According to transition-state theory on r²SCAN+rVV10, bis(tert-butylimido)bis(dimethylamido)molybdenum adsorbed on OH-terminated amorphous HfO₂ (6.7 OH nm⁻²) (2.39 nm² periodic slab, gas held at 10 Pa) (remark: not checked against measurements; one patch of a glass that a learned potential made) has a log10 of the equilibrium fractional coverage by the intact molecule, ignoring reactions (250 °C) of -4.3. At the r²SCAN+rVV10 level, the reaction [C4H9S]* + SiH3(NSi2H6) → NSi2H6* + [C4H9S]SiH3 at a full inhibitor layer of butanethiol (bound by BuSH → C4H9S* + ½ H2; 5.6 per nm²), less one molecule per cell, on clean (100) surface of TiN (lateral cell area: 1.78 nm²) (remark: not checked against measurements; a higher saddle may lie on the way; an unconfirmed saddle; other bonds change too; the reference layer relaxed to a lower form) shows a transition-state energy (relative to the separated reactants) of 1.45 eV. At the transition-state theory on optB88-vdW//r²SCAN+rVV10 level, tricarbonyl(trimethylenemethane)ruthenium adsorbed on a full inhibitor layer of (dimethylamino)dimethyl(3,3,3-trifluoropropyl)silane (bound by SiMe2(C2H4CF3)(NMe2) + H* → SiC5H10F3* + C2H7N; 2.1 per nm²) on OH-terminated amorphous SiO₂ (4.1 OH nm⁻²) (lateral cell area: 1.45 nm²) (remark: not checked against measurements; one patch of a glass that a learned potential made; the slab has a lower form; with estimated vibrations) shows a Arrhenius activation energy of molecular desorption (250 °C) of 0.73 eV, a log10 of the rate constant of molecular desorption in s⁻¹ (150 °C) of 8.9, a log10 of the rate constant of molecular desorption in s⁻¹ (250 °C) of 10.5 and a log10 of the rate constant of molecular desorption in s⁻¹ (350 °C) of 11.7. According to transition-state theory on r²SCAN+rVV10, the reaction Ru(acac)2(CO)2 → Ru(acac)2(CO)* + CO* (Ru(acac)2(CO)2 = bis(acetylacetonato)dicarbonylruthenium) at a full inhibitor layer of bis(dimethylamino)dimethylsilane (bound by SiMe2(NMe2)2 → SiC6H17N2* + ½ H2; 1.9 per nm²) on clean ruthenium (0001) surface (1.57 nm² periodic slab, gas held at 10 Pa) (remark: not checked against measurements; from a constrained structure, not a true saddle; the inhibitors move aside, over an unknown barrier; the top may be a constrained point on the way into the layer; the top may be too high; with estimated vibrations) has a Arrhenius activation energy of the reaction from the adsorbed state (250 °C) of 1.51 eV, a log10 of the prefactor of the reaction from the adsorbed state in s⁻¹ (250 °C) of 11.8, a log10 of the rate constant of the reaction from the adsorbed state in s⁻¹ (250 °C) of -2.7, a log10 of the reverse rate constant in s⁻¹ (250 °C) of -2.9 and a log10 of the reaction probability per collision (250 °C) of -15.1.